First-principles data

## B32 NaIn
DFT-r2SCAN results
electrical resistivity at 300 K: 28 uOhm cm